monoclinic GaAlIn2P2Sb2 in Pm by revTPSS => energy of mixing from InGaPSb and InAlPSb in the Pm structure 0.714 meV/atom